Calculated properties

Formula; Space group; System; Theory; Remark; Result
HfSiO4; I41/amd; silicon-site phosphorus (PSi); HSE06; "the host's gap may be too narrow; this method missed its lab check"; "transition level (+/-) above E_v 5.74 eV; transition level (+/-) below E_c 1.48 eV"
α-quartz SiO2; -; copper interstitial (Cu_i), total magnetic moment 0 μB for q = +1 and 1 μB for q = 0; HISS; "one charge is never the lowest (negative U); this method missed its lab check"; "donor level (+/0) above E_v 7.47 eV; donor level (+/0) below E_c 1.51 eV"